Simulation summary

scandium indium sulfide (Sc3InS6) (space group R3), electron carriers by HSE06 + spin-orbit coupling → Seebeck coefficient at 600 K (doping 1e+18 per cm³) -691 μV/K, Seebeck coefficient at 600 K (doping 1e+19 per cm³) -492 μV/K, Seebeck coefficient at 600 K (doping 1e+20 per cm³) -296 μV/K, Seebeck coefficient at 600 K (doping 1e+21 per cm³) -112 μV/K
terbium molybdenum boride (TbMoB4) (space group Pbam), T/K = 300 by r²SCAN → median free path (heat carriers) 250 nm, median speed (heat carriers) 4.3 km/s, median lifetime (heat carriers) 53 ps
Nb7B4C4 (space group Immm) by r²SCAN → rms displacement along one axis at 0 K (Nb) 0.030 Å, rms displacement along one axis at 0 K (B) 0.053 Å, rms displacement along one axis at 0 K (C) 0.050 Å
silver copper vanadium telluride (Ag2CuVTe4) (space group P-42m) by r2SCAN + spin-orbit coupling (remark: The undoped crystal's own electrons and holes change the coefficient by 10 μV/K or more up to 10¹⁸ per cm³ at 600 K and up to 10¹⁹ at 900 K, and the second set's often at heavier doping and lower temperature too. Those values hang on the gap, and on giving electrons and holes the same relaxation time. r2SCAN usually makes a gap too narrow) → undoped conductivity over relaxation time (a, 300 K) 8.5e-05 ×10¹⁸ per Ω m s, undoped conductivity over relaxation time (a, 600 K) 0.060 ×10¹⁸ per Ω m s, undoped conductivity over relaxation time (a, 900 K) 0.66 ×10¹⁸ per Ω m s, undoped conductivity over relaxation time (c, 300 K) 4e-05 ×10¹⁸ per Ω m s, undoped conductivity over relaxation time (c, 600 K) 0.029 ×10¹⁸ per Ω m s, undoped conductivity over relaxation time (c, 900 K) 0.37 ×10¹⁸ per Ω m s
yttrium rhodium silicide (YRh3Si2) (space group Imma) by r²SCAN → highest phonon energy 59 meV
zinc beryllium selenide (ZnBeSe2) (space group Pmn21) by r²SCAN → rms displacement at 298 K (Se, a) 0.085 Å, rms displacement at 298 K (Se, b) 0.083 Å, rms displacement at 298 K (Se, c) 0.085 Å
Zr2Pd2AlBi intermetallic (space group I-42d) by r²SCAN → static dielectric constant 24.6
scandium indium chromium oxide (ScIn2CrO6) (space group R3) by r2SCAN+U and HSE06 → elastic constant (C11) 326 GPa, elastic constant (C12) 160 GPa, elastic constant (C13) 127 GPa, elastic constant (C33) 248 GPa, elastic constant (C44) 89.8 GPa, elastic constant (C14) 3.2 GPa
Sc3Ir2PdSn3 intermetallic (space group P-62m) by PBEsol + spin-orbit coupling → resistivity at 300 K (a) 120 μΩ cm, resistivity at 300 K (c) 24 μΩ cm
KReF8 (space group P4/nmm) by r²SCAN → rms displacement along one axis at 0 K (K) 0.072 Å, rms displacement along one axis at 0 K (Re) 0.036 Å, rms displacement along one axis at 0 K (F) 0.074 Å
luzonite Ga3AlAs4 (space group P-43m) by r²SCAN → strongest infrared line 257 cm-1, strongest infrared line's intensity 1013 km/mol, total infrared intensity 1776 km/mol, highest polar longitudinal frequency 370 cm-1
calcium magnesium bismuth phosphide (CaMg2BiP) (space group P3m1) by r2SCAN+rVV10 and r2SCAN → elastic constant (C11) 93.7 GPa, elastic constant (C12) 35.2 GPa, elastic constant (C13) 25.8 GPa, elastic constant (C33) 84.7 GPa, elastic constant (C44) 38.4 GPa, elastic constant (C14) 0.8 GPa
Mn3GeC (space group I4/mcm) by r²SCAN → mean on site force constant (Mn) 190 N/m, mean on site force constant (Ge) 153 N/m, mean on site force constant (C) 236 N/m
titanium copper oxide (Ti3CuO) (space group Cmcm) by r²SCAN → resistivity at 300 K 89.0 μΩ cm
barium phosphide (Ba3P4) (space group Fdd2) by r2SCAN+rVV10 and r2SCAN → elastic constant (C44) 22.6 GPa, elastic constant (C55) 19.5 GPa, elastic constant (C66) 26.4 GPa
zinc indium aluminum selenide (ZnInAlSe4) (space group I-4), T/K = 600 by r2SCAN+rVV10 → frequency below which heat is carried (50%) 36 cm-1, frequency below which heat is carried (90%) 65 cm-1